| compound | space group | method | K_0 [GPa] |
|---|---|---|---|
| orthorhombic CuAuY2 | Pmc21, orthorhombic | PET-MAD-S 1.6 (machine-learned potential) | 75 |
| tetragonal CoPt6Si7 | P4/mmm, tetragonal | GGA-PBEsol | 205 |
| tetragonal SnAlAuSe4 | I-4, tetragonal | r²SCAN | 35 |
| W4GeC2As | P-6m2 | MACE-MPA-0 (machine-learned potential) | 225 |